Calculated properties

NbAl₃ (niobium trialuminide) (space group I4/mmm, tetragonal), vacancy-mediated migration of calcium, substitutional on the Al site, paired with V_Al
functional: r2SCAN meta-GGA
m_Ca at the TS: 0 μB
relaxation volume at the saddle point: 14.0 Å3
nearest calcium-aluminum distance at the transition state: 2.79 Å
nearest calcium-niobium distance at the transition state: 2.89 Å